First-principles data

At the r²SCAN+D3(BJ)-ATM level, orthorhombic HfZrTi2O8 (Cmm2) shows a theoretical largest E_g near the Fermi energy of 2.708 eV and a theoretical electronic gap between occupied and empty levels of 2.708 eV.
At the HSE06@PBE level, rhombohedral GeBi2Te4 (R3m) shows a theoretical largest E_g near the Fermi energy of 0.345 eV and a theoretical electronic gap between occupied and empty levels of 0.345 eV. Experimentally, GeBi2Te4 (R-3m) has a band gap of 0.18 eV.